Simulation summary

When Pb (Fm-3m) is measured, the superconducting temperature is 7.196 K (bulk). isotropic Eliashberg theory in PBEsol predicts that Pb [Fm-3m] (mu star: 0.09) has an isotropic Migdal–Eliashberg critical temperature of 5.5 K and a SC gap of 0.970 meV.